Calculations on Ta2CoB2 (P4/mbm) with DFT-r2SCAN yield a B–B nearest-neighbor distance of 1.80 Å, a shortest Co–B bond length of 2.36 Å and a shortest Ta–B bond length of 2.39 Å. Calculations on Sr2Pd3 (Cmce) with DFT-r2SCAN yield a Pd–Pd nearest-neighbor distance of 2.69 Å and a shortest Sr–Pd bond length of 3.13 Å. With DFT-r2SCAN, we obtain for Sc2AuZn (Pmmn) a shortest Sc–Au bond length of 2.80 Å and a shortest Sc–Zn bond length of 2.85 Å. With r2SCAN+rVV10, we obtain for SnF4 (Ccce) a shortest Sn–F bond length of 2.07 Å. Calculations on Sr4GeP (P4/mmm) with DFT-r2SCAN yield a shortest Sr–P bond length of 3.21 Å and a shortest Sr–Ge bond length of 3.24 Å. Calculations on CsBrF2 (R-3m) with DFT-r2SCAN yield a shortest Br–F bond length of 1.97 Å and a shortest Cs–F bond length of 3.02 Å. Calculations on LaCuSi (P4/nmm) with DFT-r2SCAN yield a shortest Cu–Si bond length of 2.53 Å and a shortest La–Cu bond length of 3.01 Å. With DFT-r2SCAN, we obtain for SrSc4S6 (Cmcm) a shortest Sc–S bond length of 2.51 Å and a shortest Sr–S bond length of 2.90 Å.